Simulation summary

We ran PBE on Li<sub>2</sub>NiSn<sub>2</sub> (space group I4<sub>1</sub>/amd) and found that its largest spin moment on one atom is 0.000 μB.

We ran r2SCAN+D3(BJ) on GeGa2Te4 (space group R-3m) (remark: doubtful: two programs disagree under rev-vdW-DF2) and found that its lattice constant c is 42.62 Å.

We ran HSEsol on PbTiO<sub>3</sub> (space group Pm-3m) (in the unit cell of PbSnO<sub>3</sub>) and found that its theoretical band gap is 2.79 eV.

We ran WC on MoCrB<sub>4</sub> (space group P6/mmm) (under uniaxial strain of +2.25% in the [1-100] direction) and found that its net magnetic moment is 0.00 μB/atom.